Computed values

## CrRu₂ (Pnma, orthorhombic)
OFR2 results
DOS within ~0.4 eV of EF: 0.856 states/eV per atom

## TaNbCN (P63mc)
TM results
DOS within ~0.4 eV of EF: 0.312 states/eV per atom